DFT results

r2SCAN+rVV10 gives F_i in sphalerite-type CdTe a nearest-neighbour F–Te distance, charge state +1 of 2.10 Å.